First-principles data

amorphous InGaO_x (In/Ga = 1/1), O atom (bonded to 2 In and 1 Ga at 1.83 to 2.13 Å), no defects, quench #3
functional: LAK on r2SCAN geometries
remark: such values missed their lab check; a learned potential made the glass
¹⁷O quadrupolar coupling constant C_Q: 5.01 MHz